Calculated properties

* bare W(110), reaction C6H18NSi2* → CH2* + C5H16NSi2* at a full inhibitor layer of hexamethyldisilazane (bound by SiMe3(NHSiMe3) → Si2C6H18N* + ½ H2; 2.0 per nm²), 1.48 nm² cell: r2SCAN+rVV10 (remark: some of the layer's molecules broke further as it was packed) Si–C separation at the saddle point for the bond that breaks 2.04 Å, lower bound for the imaginary normal-mode frequency of the first-order saddle point 81 cm-1, zero-point correction to the energy barrier (ΔZPE‡) -0.03 eV
* clean ruthenium (10-10) surface, reaction [C6H5N]H* + Ru(EtCp)2 → [C6H5N]Ru(EtCp)* + EtCpH (Ru(EtCp)2 = bis(ethylcyclopentadienyl)ruthenium) at a full inhibitor layer of aniline (bound by aniline → C6H6N* + ½ H2; 3.3 per nm²), surface cell area 0.92 nm²: rev-vdW-DF2//r2SCAN+rVV10 (remark: not checked against measurements; a spectator ligand has slipped on or left its metal; its electronic state is in doubt; r2SCAN+rVV10's magnetism here may be an artefact) energy change of reaction from isolated reactants to adsorbed products 2.39 eV
* bare (100) face of TiN, reaction [C2H6N]* + Ru(cymene)(chd) → [C2H6N]Ru(cymene)* + chd (Ru(cymene)(chd) = (1,3-cyclohexadiene)(p-cymene)ruthenium) at a full inhibitor layer of bis(dimethylamino)dimethylsilane (bound by SiMe2(NMe2)2 → SiC4H12N* + C2H6N*; 1.1 per nm²), surface cell area 1.78 nm²: optB88-vdW//r2SCAN+rVV10 (remark: not checked against measurements; a spectator ligand has slipped on or left its metal) net reaction energy with reactants and products at infinite separation 0.95 eV
* amorphous SiO2 with 4.1 OH per nm², tricarbonyl(trimethylenemethane)ruthenium adsorbed on a full inhibitor layer of phenol (bound by phenol + OH* → C6H5O* + H2O; 4.1 per nm²), 1.45 nm² cell, gas at 10 Pa: transition-state theory on optB88-vdW//r2SCAN+rVV10 (remark: not checked against measurements; one patch of a glass that a learned potential made; the slab has a lower form; with estimated vibrations) log10 of the equilibrium fractional coverage by the intact molecule at 250 °C, ignoring reactions -7.4